Computed values

formula & space group & system & method & remark & result \\
\hline
ordered Sn$_{0.2}$Si$_{0.3}$Ge$_{0.5}$ & Imm2 & under uniaxial strain of +1.5% in the [010] direction & SevenNet-0 (machine-learned potential) & - & energy relative to the unstrained cell 0.721 meV/atom; uniaxial stress, positive in tension 0.642 GPa \\
rock-salt InN & Fm-3m & - & DFT (PBEsol) & doubtful & mean distance to the nearest neighbour 2.325 Å; mean distance from the In site to its 6 nearest neighbours 2.325 Å \\
MoVS$_4$ & P-6m2 & -3.6% (0001) biaxial strain & DFT (LDA) & - & net magnetic moment 0.00 μB per atom \\
GePb$_4$C$_5$ & R3m & - & rev-vdW-DF2 & - & volume 20.0 Å³ per atom \\